Calculated properties

compound; symmetry; functional; remark; net magnetic moment [μB/atom]
RbAs4O6Br; P6/mmm; vdW-DF3-opt2; -; 0.00
Rb2Cu9S6; Pmm2; r2SCAN; -; 0.00
SmTcIrP2; P4/nmm; LDA; 4f moments left out; 0.00
lithium beryllium silicate (Li2BeSiO4); I-4; PBEsol; -; 0.00
calcium hydrogen phosphate (CaHPO4); C2; PBEsol; -; 0.00
Ba2CdTeO6; Fm-3m; r2SCAN+rVV10; -; 0.00
ThCr2Si2-type LaCo2Si2; I4/mmm; PBE; -; 0.00
ScPdSi; Pnma; r2SCAN; -; 0.00
Co5Ni26Si12; P321; r2SCAN; the magnetic order is undecided; 0.18
LiLaSiS4; Ama2; r2SCAN+rVV10; -; 0.00
Ti2CCl2; R-3m; r2SCAN+rVV10; -; 0.00
CuAl2Te3Cl; Cm; HSE06+D3; -; 0.00
ErNiBC; P4/nmm; r2SCAN; 4f moments left out; 0.00
1T-Nb2CS2; -; r2SCAN+rVV10; -; 0.00
Ti2VB2C2; R3m; PBEsol; -; 0.00
Na2Bi3Te6; R-3m; r2SCAN; -; 0.00
lead(II) iodide (PbI2); Fm-3m; r2SCAN+rVV10; -; 0.00
MgGaF3; R3m; r2SCAN; -; 0.00
NiAgSb2; P-3m1; r2SCAN; -; 0.00
AcRu2B2; Fddd; r2SCAN; -; 0.00
CdAl2O(BO3)2; R32; r2SCAN+rVV10; -; 0.00
NdBeON; P6_3mc; r2SCAN; 4f moments left out; 0.00
NbO2Cl; P21/m; r2SCAN+D4; -; 0.00
strontium thioaluminate (SrAl2S4); P2_1/c; r2SCAN; -; 0.00